Computed values

gas-phase dissociative ionization e⁻ + Ga(allyl)2 → Ga(allyl)⁺ + allyl + 2 e⁻
functional: r2SCAN-D4//ωB97X-D3(BJ)
remark: not checked against measurements
thermodynamic threshold energy at 0 K: 7.81 eV

MFM capacitor at 0 V (ferroelectric: tetragonal P4mm PbTiO3 (001), both electrodes: Pt (001)), 17 cation planes thick, ending in PbO, fcc Pt strained to fit the film, abrupt single-domain model, with La in place of all the outermost cations at its top interface, at the top electrode
functional: TASK on r2SCAN+rVV10 geometries
remark: the same calculation in r2SCAN+rVV10 missed its lab check; carriers spilled into the film in r2SCAN+rVV10, so barriers and fields reflect a pinned band edge, not the interface; a band edge is near the Fermi level in r2SCAN+rVV10, so carriers may spill into the film; includes any change in the interface's bonding
Φn(P away from electrode) − Φn(P toward electrode): 2.56 eV

N_Si in NbSi2(10-12) (Si termination, depth 4.1 Å), N displaced from the lattice site after relaxation
functional: BEEF-vdW on rescaled rev-vdW-DF2 geometries
remark: the same calculation in rev-vdW-DF2 missed its lab check on pure metals
energy change on replacing one silicon atom with nitrogen drawn from gaseous NH3 less 3/2 H2, the removed atom going to solid silicon: 3.28 eV

rutile TiO2 with 2 Ti replaced by Y and 1 oxygen vacancy in a supercell of 8 formula units, lowest-energy configuration found, (101) film coherently strained to IrO2, space group P1, ideal rutile axes
functional: PBEsol on r2SCAN+rVV10 geometries
remark: not checked against measurements; the rutile cell is partly reconstructed
mean Born effective charge Z*aa of Ti: 5.24 e
average Born effective charge of Ti along the b axis: 5.17 e
average Born effective charge of Ti along the c axis: 5.86 e
mean Born effective charge Z*aa of Y: 4.06 e
average Born effective charge of Y along the b axis: 4.09 e
average Born effective charge of Y along the c axis: 4.12 e

the reaction Ir(MeCp)(cod)* → Ir(cyclo[CCH2CH2CHCHCH2CH2CH])(MeCp)* + H* on Ir(111) precovered with 5.6 NH per nm², 1.61 nm² cell, cod: 1,5-cyclooctadiene
functional: harmonic transition-state theory on RPBE//rev-vdW-DF2
remark: the layer has a lower arrangement that the search missed; the search may have missed a lower arrangement of the layer; may be too fast, as any rise to the separated fragments isn't counted; the reactant is unbound in this method, so this means little
lg(k_fwd/s⁻¹) at 200 °C: -4.1
lg(k_fwd/s⁻¹) at 300 °C: -1.1
lg(k_fwd/s⁻¹) at 400 °C: 1.0

gas-phase reaction TiF4 + NH3 → TiF3(NH2) + HF
functional: transition-state theory on PBE0-D3(BJ)
remark: not checked against measurements; the saddle lies below the separated products; the barrier from the reactants' complex may be much higher
log10 of the rate per molecule in s⁻¹ at a co-reactant partial pressure of 100 Pa and 200 °C: -4.7
log10 of the rate per molecule in s⁻¹ at a co-reactant partial pressure of 100 Pa and 300 °C: -3.3
log10 of the rate per molecule in s⁻¹ at a co-reactant partial pressure of 100 Pa and 400 °C: -2.3

gas-phase reaction Al(OiPr)3 → Al(OiPr)2 + OiPr
functional: a collision-limit estimate on CCSD(T)//PBE0-D3(BJ)
remark: not checked against measurements
log10 k∞ (s⁻¹), upper bound, 200 °C: -33.3
log10 k∞ (s⁻¹), upper bound, 300 °C: -23.7
log10 k∞ (s⁻¹), upper bound, 400 °C: -17.0

180° ferroelectric domain wall lying in the (10-10) plane of wurtzite ZnSe, zigzag inversion domain boundary of IDB* type, (0001) biaxial strain of +3%
functional: r2SCAN+rVV10
remark: not checked against measurements; small changes of the gap are unreliable
calculated energy band gap (of a single domain, on the supercell's k-mesh): 1.7 eV
calculated energy band gap (with the walls, on the supercell's k-mesh): 1.7 eV
VBM shift relative to a single domain: 0.02 eV
CBO relative to a single domain: 0.01 eV

interstitial C at the coincidence interface of NiAl(110) with bcc Ta(110), lowest-energy interstitial site, 1 solute atom per 0.70 nm², 2:3 surface-cell match, 0° rotation, Ta strains of 0.1% and 0.1%
functional: DFT (r2SCAN)
remark: not checked against measurements; an idealized interface, with no sites tried inside the Ta
energy change on segregation from an interstitial site in bulk NiAl (negative if energetically favourable): -3.68 eV

Bi_N defect in a freestanding h-BN monolayer
functional: hybrid DFT (HSE06)
remark: depends on the cell's size; a lower bound, as the guest's own compounds aren't counted; not checked against measurements
neutral defect formation energy under B-rich conditions, with μ_Bi referenced to solid Bi: 4.33 eV
neutral defect formation energy under N-rich conditions, with μ_Bi referenced to solid Bi: 7.00 eV

monoclinic HfO2 in P21/c, interstitial B, net spin 1 μB at charge +2 and 0 μB at charge +1, in a metastable form at charge +2
functional: DD-r2SCAN
remark: one charge is never the lowest (negative U); such values missed their lab check
Franck–Condon energy EFC in final charge state +2, from the ground-state geometry of initial charge state +1: 1.47 eV
Huang–Rhys factor S for relaxation in charge state +2 from the geometry of charge state +1: 36
accepting-mode phonon energy ħΩ for charge state +2, along the +2/+1 configuration coordinate: 36 meV
Franck–Condon energy EFC in final charge state +1, from the ground-state geometry of initial charge state +2: 1.46 eV
Huang–Rhys factor S for relaxation in charge state +1 from the geometry of charge state +2: 35
accepting-mode phonon energy ħΩ for charge state +1, along the +2/+1 configuration coordinate: 38 meV

the reaction Si2Cl6* → 2 SiCl3* on Si-terminated NiSi2(111)
functional: RPBE//rev-vdW-DF2
remark: a lower path, on which other bonds change too, may exist; only an estimate, as no saddle converged; the reactant is unbound in this method, so this means little
energy barrier for the surface reaction from the adsorbed initial state: 1.57 eV